formula, space group, case, theory, remark, result, measured
AgKBr2, #164, "(10-10)-oriented surface, 14.7 Å thick film", GGA-PBEsol, -, ionization energy 5.3 eV, -
TiGe2O6, #21, -, PBEsol+U, doubtful: it includes the strain energy of another functional's geometry, energy of mixing from TiO2 and GeO2 in the P6222 structure -20.97 meV/atom, -
ZnLaPO, #129, "neutral vacant P site (VP), biaxially strained by -2.4% in the (001) plane (ordered-cell indices), supercell of 32 atoms", GGA-PBE, "doubtful: the moment doesn't fit the electron count, so bands are partly filled on this k-mesh", calculated widest gap near the Fermi level 0.637 eV; calculated gap between filled and empty levels 0.000 eV, undoped ZnLaPO (P4/nmm): band gap = 1.5 eV (approximate)
TiRuTe, F-43m, "(110) surface, 10.7 Å film", GGA-PBEsol, -, electron affinity 3.8 eV, -
BiYbSb, #38, -, r²SCAN, doubtful, density of states within about 0.2 eV of the Fermi level 0.660 states/eV per atom, -
MoPI, #186, "nanosheet, number of layers: 2", DFT-LDA, doubtful, work function 5.3 eV, -
MnAs, Pnma, -, GGA-PBEsol, -, lattice constant a 5.409 Å; lattice constant b 3.374 Å; lattice constant c 5.970 Å; density 7.915 g/cm³; mean distance to the nearest neighbour 2.335 Å; shortest distance between two atoms 2.335 Å, "MnAs (P63/mmc): density = 6.17 g/cm³ (powder, 293 K)"
PtSnSSe3, #156, -, rev-vdW-DF2, -, density of states within about 0.4 eV of the Fermi level 0.203 states/eV per atom, -
Sc3AlN4, Cmmm, "S substituting for N (next to 1 Al and 5 Sc), 1 in 16", AM05, doubtful: it includes the strain energy of another functional's geometry, substitution energy 1.7 eV, -
CdHgSeTe, P3m1, "neutral Hg-on-Cd antisite, 36-atom cell, from the pure elements", DFT-LDA, -, defect formation energy 0.5 eV, -
rock-salt KF, -, "(110)-oriented surface, 3.8 Å thick film", GGA-PBEsol, -, ionization energy 5.9 eV, KF (Fm-3m): ionisation energy = 10.44 eV (photoelectric threshold)
Al2AgCo, #123, "(110)-oriented surface, 6.1 Å thick film", GGA-PBEsol, -, work function 4.8 eV, -